Calculated properties

| crystal | symmetry | case | method | remark | result |
|---|---|---|---|---|---|
| hexagonal ScMg6In3B8 | P-6m2 | - | r2SCAN with the coupling to phonons | - | Sommerfeld constant γ from r2SCAN 16.81 mJ/(mol K²) |
| orthorhombic NaLi2H3 | Immm | carriers: holes | full matrix elements in PBEsol, on HSE06's bands | - | hole mobility calculated with full matrix elements 64 cm²/Vs |
| rhombohedral CaHgO2 | R-3m | - | HSE06 hybrid DFT | - | calculated Eg (direct) 4.31 eV; calculated band gap including spin-orbit coupling 3.79 eV; volumetric mass density 6.48 g cm⁻³; formation energy with respect to competing phases -129 meV atom⁻¹ |
| orthorhombic SbAsO4 | Pnma | - | HSE06 hybrid DFT | - | heat of formation -1.26 eV/atom |
| Rb2ZrO3 | C2/m | - | HSE06 hybrid DFT | - | calculated energy gap 5.01 eV |
| Sr2N | R-3m | - | r2SCAN meta-GGA | - | electrical resistivity due to phonon scattering at 300 K in the direction of highest conductivity, calculated with r²SCAN 5.82 micro-ohm cm; maximum-to-minimum directional resistivity ratio from the r²SCAN functional 16.37; r2SCAN electron-phonon resistivity at 77 K in the Ziman approximation 1.16 micro-ohm cm; phonon-limited (1/ρ)(dρ/dT) at T = 300 K from r2SCAN 0.38 % per K; r2SCAN Drude scattering time τ at 300 K 84.7 fs; unscreened plasma frequency ωp from the r²SCAN functional 2.61 eV |
| VO(AsO4) | P4/n | - | r2SCAN+rVV10 | - | largest principal effective mass of holes 4.75 mₑ; splitting between the top two valence bands at the VBM 0.69 eV; smallest splitting between the lowest and next conduction bands near the conduction band minimum 0.00 eV; closest approach in energy of the top valence band to the next lower band around the VBM 0.00 eV; average in-plane me* 7.89 mₑ |
| triclinic NaLi3Zn2Cl8 | P1 | - | r2SCAN+rVV10 | - | average volume per atom 23.8 Å^3/atom |
| Mg2Ga5 | I4/mmm | - | r2SCAN, from the Fermi surface | - | average Drude plasma frequency 4.88 eV |
| monoclinic ZnIn2SeS3 | P2_1/m | - | r2SCAN meta-GGA | - | net magnetization 0.00 Bohr magnetons per atom |
| orthorhombic HfZrPdN | Cmcm | - | r2SCAN meta-GGA | - | rms Fermi velocity 3.78 10⁵ m/s; largest plasma frequency divided by the smallest 1.29 |
| cubic CaMgSi | F-43m | - | r2SCAN meta-GGA | - | heat of formation -0.41 eV/atom |
| monoclinic Cs2Au2Hg | Cm | - | r2SCAN with spin-orbit coupling | - | valence-band-edge spin splitting calculated with r²SCAN 58 meV; CBM spin splitting (r2SCAN) 1 meV; r2SCAN Rashba coefficient αR at the CBM 0.12 eV Å; proportion of conduction band edge spin polarization along one axis, r2SCAN meta-GGA 95 %; overall weight of one spin axis in the CB-edge spin texture with the r2SCAN meta-GGA 95 % |
| MnF4 | Pna21 | temperature: 300 | Boltzmann equation in r2SCAN+U | without scattering by spins | average lattice thermal conductivity at 300 K (r2SCAN+U) 0.45 W m⁻¹ K⁻¹; smallest principal value of the lattice thermal conductivity tensor at 300 K from the Boltzmann transport equation with r²SCAN+U 0.37 W m⁻¹ K⁻¹ |
| KHfS2 | R-3m | - | r2SCAN+rVV10 | - | frequency of the lowest Γ-point optical mode 117 1/cm; maximum phonon frequency ω_max at the Gamma point (no NAC) 339 1/cm |
| K2NiF4-type Sr2HfO4 | - | - | HSE06 hybrid DFT | without LO-TO splitting | ω_max(Γ) 613 1/cm |